Ti4CN3 in #47, neutral nitrogen antisite on the carbon site (N(C)), 32-atom cell / LDA / near-Fermi-level density of states (DOS, window half-width ≈ 0.4 eV) 0.378 states/eV per atom
Si6Ge5Sn in #156 / PBE / near-Fermi-level density of states (DOS, window half-width ≈ 0.4 eV) 0.079 states/eV per atom
Ga4Al4P5As3 in #8 / r2SCAN0 / calculated largest gap near EF 2.804 eV / calculated energy gap between occupied and unoccupied states 2.804 eV
marcasite LiO2 in #58, (001) facet, 3.9 Å film / PBE / workfunction 4.2 eV
CsCl-type RuAl, (110) facet, 8.4 Å film / AM05 / workfunction 4.5 eV
Mg3ZnO4 in P4/mmm, (110) surface, 4.2 Å film / rigid-ion Morse (force field) / specific surface energy 1.1 J m⁻²
Ga6Te3SeS2, neutral tellurium antisite on the sulfur site (Te(S)) in a sheet, 36-atom cell, from the pure elements / PBEsol / formation enthalpy 0.4 eV
monoclinic LaTaO4 in #14, substitutional molybdenum on the tantalum site (Mo(Ta)), 1 in 4 / HSE06@PBE / calculated largest gap near EF 2.573 eV / calculated energy gap between occupied and unoccupied states 1.605 eV / total spin magnetic moment of the cell 1 μB / maximum local spin moment 0.737 μB
Y2Ni2SiTe in #160, (11-20) facet, 8.6 Å film / PBE / EA 2.6 eV
GaS, sheet / PBE+D3(BJ) / valence band maximum below the vacuum level 6.3 eV
BiSbTe3 in #160, two-dimensional crystal, 1 layer / r2SCAN+D4 (remark: doubtful: it includes the strain energy of another functional's geometry) / formation energy per atom -0.1 eV atom⁻¹
Heusler TiCo2Mn, (110) facet, 8.3 Å film / PBE (remark: doubtful) / average nearest-neighbor distance ⟨dNN⟩ 2.462 angstrom / slab thickness d between the centres of the outermost atoms 6.334 angstrom / minimum distance between any two atoms 2.391 angstrom